Nb1 Pd1 S6 Ta1 in No. 8 by PBE+D3(BJ) => electronic DOS in a window of about ±0.2 eV centered on the Fermi energy 0.161 states/eV per atom
C1 Ge2 Si1 in No. 115, +1% biaxial strain in the (100) plane by PBEsol+D3(BJ) => electronic DOS in a window of about ±0.2 eV centered on the Fermi energy 0.063 states/eV per atom
ScNbS4 in I-4m2, at 3 GPa by GGA-PBEsol (remark: doubtful) => electronic DOS in a window of about ±0.2 eV centered on the Fermi energy 0.182 states/eV per atom
Er1 Pt2 Si2 in No. 139 by r2SCAN+D3(BJ)-ATM => electronic DOS in a window of about ±0.2 eV centered on the Fermi energy 0.861 states/eV per atom, electron spin polarization in an energy window around EF -33.43 %, maximum site-projected spin moment 2.847 μB [experimental value: Er1 Pt2 Si2 (CuBe2Ge2 type, P4/nmm): ordered moment 8.25 μB (for Er, Mössbauer spectroscopy)]